Computed values

- Y3Te2Se (space group C2/m): r2SCAN+rVV10 density of states at the Fermi level with spin-orbit coupling 0.38 per eV per atom
- LiBH2 (space group Cm, #8): HSE06 hybrid DFT theoretical band gap 3.43 eV